Within harmonic transition-state theory on rev-vdW-DF2, the reaction C2H4* → CH2CH* + H* on Rh(111) (remark: this method missed its lab check on barriers) is found to have a log10 of the rate constant of the forward reaction in s⁻¹ at 200 °C of 9.0, a log10 of the rate constant of the forward reaction in s⁻¹ at 300 °C of 9.5, a log10 of the rate constant of the forward reaction in s⁻¹ at 400 °C of 9.9, a lg(k_rev/s⁻¹) at 300 °C, site-normalised, unit coverages of 8.2 and a log10 of the reactive sticking coefficient at 300 °C of 0.0.
Within harmonic transition-state theory on optB88-vdW//rev-vdW-DF2, the reaction Ir(EtCp)(chd)* → Ir(cyclo[C(CHCH3)CHCHCHCH])(chd)* + H* on Ir(211) precovered with 7.7 O per nm² (1.82 nm² cell, chd: 1,3-cyclohexadiene) (remark: the same calculation in rev-vdW-DF2 missed its lab check on clean surfaces' barriers; DFT didn't follow the whole path; may be too fast, as any rise to the separated fragments isn't counted) is found to have a log10 of the rate constant of the forward reaction in s⁻¹ at 200 °C of 0.7, a log10 of the rate constant of the forward reaction in s⁻¹ at 300 °C of 2.4, a log10 of the rate constant of the forward reaction in s⁻¹ at 400 °C of 3.5 and a log10 γ (reaction probability per gas-phase collision with the surface, no blocking by the layer, 300 °C) of 0.0.
the reaction CH2C* + O* → CHC* + OH* on Mo(110) was studied in harmonic transition-state theory on optB88-vdW//rev-vdW-DF2 (remark: the same calculation in rev-vdW-DF2 missed its lab check on barriers; only an estimate, as no saddle converged), where its log10 of the forward rate constant in s⁻¹ at 200 °C, per site at unit coverages equals 1.9, its log10 of the forward rate constant in s⁻¹ at 300 °C, per site at unit coverages equals 3.8, its log10 of the forward rate constant in s⁻¹ at 400 °C, per site at unit coverages equals 5.2 and its lg(k_rev/s⁻¹) at 300 °C, site-normalised, unit coverages equals 6.1.
Within harmonic transition-state theory on RPBE//rev-vdW-DF2, SiF2(CH3)2* → SiF2CH3* + CH3* on W(110) (remark: the saddle is mainly another motion than the bond's breaking; the reactant is unbound in this method, so this means little) is found to have a log10 of the rate constant of the forward reaction in s⁻¹ at 200 °C of 0.0, a log10 of the rate constant of the forward reaction in s⁻¹ at 300 °C of 1.9 and a log10 of the rate constant of the forward reaction in s⁻¹ at 400 °C of 3.3.